Task: estimate the OFR2 result for ZnAgSr2(110) (space group P4/mmm) (t_film = 10.9 Å) (remark: doubtful: it includes the strain energy of another functional's geometry).
Answer: γ_surf 0.57 J m⁻²

Q: What does DFT (r2SCAN) give for a bismuth dopant on a silicon site (BiSi) (next to 3 Ge and 1 Sn) in Sn5Ge4Si3 (space group P3m1) (substituted fraction x = 1/9) (remark: doubtful: the moment doesn't fit the electron count, so bands are partly filled on this k-mesh)?
A: The calculated energy gap between occupied and unoccupied states is 0.000 eV.

Q: What does DFT (PBEsol) give for neutral antisite zirconium on the platinum sublattice (ZrPt) (site 1 of 4) in Pt9MnZr2 (space group P4/mmm) (24-atom supercell, elemental reference states)?
A: The ΔEf is -1.26 eV.

Task: estimate the r2SCAN+D3(BJ) result for a phosphorus dopant on a sulfur site (PS) (site 1 of 2) in TaS2H (space group R3m) (substituted fraction x = 1/14).
Answer: net spin magnetic moment per cell 1 Bohr magnetons and largest single-site spin moment (m_max) 0.250 Bohr magnetons

Task: estimate the DFT (r2SCAN) result for PbSe2(110) (space group Pa-3) (t_film = 7.6 Å).
Answer: work function 4.81 eV

Task: estimate the TASK result for neutral antisite iodine on the tellurium sublattice (ITe) (next to 1 Cr and 2 Te) in CrTe2I (space group C2/m) (supercell size: 24 atoms) (remark: doubtful: the moment doesn't fit the electron count, so bands are partly filled on this k-mesh).
Answer: net spin magnetic moment per cell 16.26 Bohr magnetons and largest single-site spin moment (m_max) 3.321 Bohr magnetons

Task: estimate the SG4 result for a bismuth dopant on a scandium site (BiSc) in NaCl-type ScS (substituted fraction x = 1/27).
Answer: DOS within ~0.4 eV of EF 0.459 states/eV per atom

Task: estimate the DFT (r2SCAN) result for CdMg5Se6 (space group C2/m) (remark: doubtful: a label or description may not fit the structure that was computed).
Answer: mixing enthalpy with respect to P3121 CdSe and P3121 MgSe 12.56 meV atom⁻¹

Q: What does MACE-MPA-0+D3(BJ) (machine-learned potential) give for neutral antisite cadmium on the tellurium sublattice (CdTe) in ordered CdSe0.5Te0.5 (space group P3m1) (36-atom supercell, elemental reference states)?
A: The ΔEf is 2.27 eV.

Q: What does DFT (r2SCAN) give for CuAg5(010) (space group Amm2) (t_film = 4.2 Å)?
A: The γ_surf is 1.10 J m⁻².

Q: What does DFT (r2SCAN) give for NbTa2TiC4(100) (space group I-4m2) (t_film = 4.4 Å)?
A: The γ_surf is 1.87 J m⁻².

Q: What does TASK give for LiNaPo (space group P4/nmm)?
A: The calculated largest spacing between adjacent energy levels near the Fermi level is 3.487 eV and the calculated energy gap between occupied and unoccupied states is 3.487 eV.